With r²SCAN, we obtain for 4H-silicon carbide (at 12 gigapascals) a calculated band gap of 2.6 eV. In experiments on SiC (4H, P63mc) at ambient pressure, the band gap is 3.2 eV (indirect).
With PBE, we obtain for InGa4P5 (space group R3m, no. 160) (at 1.5 gigapascals) a calculated band gap of 1.2 eV.
Calculations on elpasolite Cs2NaLaCl6 (space group Fm-3m) with GW (G0W0 from PBE) yield a calculated Eg^dir of 7.748 eV.
With GFN1-xTB (tight binding), we obtain for In2PAs (space group P-4m2) (+2.4% biaxial strain in the (001) plane, other dimensions held) a lowest ω_opt(Γ) (< 0 if imaginary) of 47.45 1/cm.